{"compound": "a free-standing (010) film of 6 cation layers cut from polar orthorhombic (Pca21) ZrO2", "system": "polar axis c, 1×2 cell, bare", "method": "HSE06 on r2SCAN+rVV10 geometries", "remark": "not checked against measurements; the k-mesh can miss a band edge", "ionisation energy on the higher-vacuum-level side [eV]": 8.84, "lower of the two faces' vacuum levels minus the valence band edge energy [eV]": 8.09, "higher-vacuum-level-side electron affinity [eV]": 3.67, "electron affinity (EA) on the lower-vacuum-level side [eV]": 2.92, "theoretical bandgap energy (counting any surface states) [eV]": 5.17}
{"compound": "4-cation-layer free-standing (0001) slab of hexagonal wurtzite ZnO (P63mc)", "system": "2×2 cell, with 1 × (O²⁻ added on the positive face and O²⁻ taken off on the negative face) per 36 Å² cell", "method": "HSE06 on r2SCAN+rVV10 geometries", "remark": "not checked against measurements; the k-mesh can miss a band edge", "surface ionization energy at the positive end of the polarization [eV]": 6.68, "ionization energy of the negative polar surface [eV]": 6.63, "electron affinity E_vac − EC on the side with positive bound polarization charge [eV]": 5.25, "EA (negative polar face) [eV]": 5.20, "theoretical bandgap energy (counting any surface states) [eV]": 1.43}
{"compound": "free-standing rutile (P42/mnm) TiO2(100) slab with 6 cation layers", "system": "2×2 surface supercell (54 Å²), each surface carrying 3 substitutional NH on O sites", "method": "r2SCAN+rVV10", "remark": "not checked against measurements; sensitive to the arrangement of H; the k-mesh can miss a band edge", "ionisation energy on the higher-vacuum-level side [eV]": 6.15, "lower of the two faces' vacuum levels minus the valence band edge energy [eV]": 6.12, "higher-vacuum-level-side electron affinity [eV]": 3.97, "electron affinity (EA) on the lower-vacuum-level side [eV]": 3.93, "theoretical bandgap energy (counting any surface states) [eV]": 2.18}
{"compound": "a free-standing (110) film of 7 cation layers cut from monoclinic (P21/c) Hf0.5Zr0.5O2", "system": "Hf and Zr in alternate planes, bare", "method": "one-shot HSE06 on r2SCAN+rVV10 orbitals and geometries", "remark": "not checked against measurements; the k-mesh can miss a band edge", "ionisation energy on the higher-vacuum-level side [eV]": 6.52, "lower of the two faces' vacuum levels minus the valence band edge energy [eV]": 6.38, "higher-vacuum-level-side electron affinity [eV]": 1.58, "electron affinity (EA) on the lower-vacuum-level side [eV]": 1.44, "theoretical bandgap energy (counting any surface states) [eV]": 4.94}
{"compound": "substrate-free HfO2 film 8 cation layers thick, cut parallel to the (112) plane of the tetragonal P42/nmc crystal", "system": "2 adsorbed H2O per face per 36 Å² surface unit cell, indices based on a 3.6 × 3.6 × 5.2 Å unit cell", "method": "r2SCAN+rVV10", "remark": "the same calculation in HSE06 missed its lab check; it may have no barrier to the lower form; sensitive to the arrangement of H; only metastable; the k-mesh can miss a band edge", "IP (bulk VBM, average of both sides) [eV]": 6.50}
{"compound": "free-standing rutile (P42/mnm) GeO2(101) slab with 6 cation layers", "system": "unpassivated", "method": "one-shot HSE06 on r2SCAN+rVV10 orbitals and geometries", "remark": "this method missed its lab check; the k-mesh can miss a band edge", "IP (bulk VBM, average of both sides) [eV]": 8.64}
{"compound": "unsupported (001) nanosheet comprising 6 cationic layers of orthorhombic Pca21-HfO2", "system": "polar axis c, 1×2 cell, with 2 × (OH⁻ added on the positive face and H⁺ added on the negative face), doped with 1 La for Hf and 1 interstitial H per 52 Å² cell, dopants in the outermost cation layer at the polarization's positive face", "method": "one-shot HSE06 on r2SCAN+rVV10 orbitals and geometries", "remark": "not checked against measurements; includes a lasting rearrangement of the host; sensitive to the arrangement of H; the k-mesh can miss a band edge", "surface ionization energy at the positive end of the polarization [eV]": 7.09, "ionization energy of the negative polar surface [eV]": 6.40, "electron affinity E_vac − EC on the side with positive bound polarization charge [eV]": 2.02, "EA (negative polar face) [eV]": 1.32, "theoretical bandgap energy (counting any surface states) [eV]": 5.08}
{"compound": "(210) slab in vacuum with 14 cation layers cleaved from bulk rock-salt MgO (space group Fm-3m)", "system": "unpassivated", "method": "r2SCAN+rVV10", "remark": "not checked against measurements; the k-mesh can miss a band edge", "two-surface average ionization energy (IE) [eV]": 5.60, "χ (mean of both faces) [eV]": 1.75, "theoretical bandgap energy (counting any surface states) [eV]": 3.85}
{"compound": "freestanding (01-12)-oriented α-Ga2O3 (corundum structure, R-3c) film 3 cation layers thick", "system": "Miller indices referred to a 5.0 × 5.0 × 13.4 Å cell, clean surface", "method": "HSE06 on r2SCAN+rVV10 geometries", "remark": "not checked against measurements; the k-mesh can miss a band edge", "ionisation energy on the higher-vacuum-level side [eV]": 8.46, "lower of the two faces' vacuum levels minus the valence band edge energy [eV]": 6.96, "higher-vacuum-level-side electron affinity [eV]": 4.90, "electron affinity (EA) on the lower-vacuum-level side [eV]": 3.40, "theoretical bandgap energy (counting any surface states) [eV]": 3.56}
{"compound": "a free-standing (101) film of 6 cation layers cut from tetragonal (P42/nmc) HfO2", "system": "indexed on a 3.6 × 3.6 × 5.2 Å cell, bare, doped with 1 Be for Hf and 1 O vacancy per 45 Å² cell, dopants in the second cation layer", "method": "one-shot HSE06 on r2SCAN+rVV10 orbitals and geometries", "remark": "not checked against measurements; the doped film is only metastable; the k-mesh can miss a band edge", "ionization potential (IP) at the face nearest the dopants [eV]": 7.05, "ionization energy I of the face farther from the dopants [eV]": 7.91, "electron affinity (EA) at the face closest to the dopants [eV]": 1.56, "χ (surface far from the dopants) [eV]": 2.41, "theoretical bandgap energy (counting any surface states) [eV]": 5.50}
{"compound": "2-cation-layer free-standing (0001) slab of hexagonal wurtzite GaN (P63mc)", "system": "3 H⁺ on the negative surface balanced by as many OH⁻ on the positive surface, adsorbed in a 35 Å² (2×2) cell", "method": "r2SCAN+rVV10", "remark": "not checked against measurements; sensitive to the arrangement of H; the k-mesh can miss a band edge", "surface ionization energy at the positive end of the polarization [eV]": 6.74, "ionization energy of the negative polar surface [eV]": 4.41, "electron affinity E_vac − EC on the side with positive bound polarization charge [eV]": 4.31, "EA (negative polar face) [eV]": 1.98, "theoretical bandgap energy (counting any surface states) [eV]": 2.43}
{"compound": "unsupported (001) nanosheet comprising 6 cationic layers of orthorhombic Pca21-HfO2", "system": "polarization along c, 1×2 surface cell, positive and negative polar surfaces bearing 2 OH⁻ and 2 H⁺ respectively, In-doped (2 on Hf sites, with 1 O vacancy, per 52 Å² cell), dopants in the surface cation layer on the positive side", "method": "r2SCAN+rVV10", "remark": "not checked against measurements; includes a lasting rearrangement of the host; sensitive to the arrangement of H; the k-mesh can miss a band edge", "surface ionization energy at the positive end of the polarization [eV]": 7.45, "ionization energy of the negative polar surface [eV]": 5.68, "electron affinity E_vac − EC on the side with positive bound polarization charge [eV]": 4.08, "EA (negative polar face) [eV]": 2.30, "theoretical bandgap energy (counting any surface states) [eV]": 3.37}